initially bare Al(111), after adsorbing 14.5 O per nm², removal of one surface atom as AlO(g), 0.83 nm² cell; RPBE//r2SCAN+rVV10 (remark: not checked against measurements; an upper bound); lowest removal energy found among the sites, with any ligands supplied by the surface: 6.87 eV
H-terminated Si(111) (one H per top Si atom) with 2.6 H per nm² replaced by F, removal of one surface atom as SiF2(g), 1.15 nm² cell; RPBE//r2SCAN+rVV10 (remark: not checked against measurements; an upper bound); lowest removal energy found among the sites, with any ligands supplied by the surface: 5.00 eV
initially bare Si0.5Ge0.5(100), with buckled dimers (p(2×2)), after adsorbing 16.3 F per nm², removal of one surface atom as SiF4(g), 1.23 nm² cell; r2SCAN+rVV10 (remark: not checked against measurements; a rebuilt layer, which a real surface needn't reach; an upper bound; one random arrangement of the alloy); lowest removal energy found among the sites, with any ligands supplied by the surface: 1.08 eV
F-substituted, OH-terminated amorphous InGaZnO₄ (rearranged, 3.4 OH nm⁻² replaced), removal of one surface atom as InF3(g), 1.16 nm² cell; rev-vdW-DF2//r2SCAN+rVV10 (remark: not checked against measurements; an upper bound; one patch of a glass that a learned potential made); lowest removal energy found among the sites, with any ligands supplied by the surface: 5.34 eV